Task: estimate the MACE-MPA-0 (machine-learned potential) result for AgAl5 in P2/m.
Answer: lowest optical phonon frequency at Γ (imaginary shown as negative) 69.81 cm^-1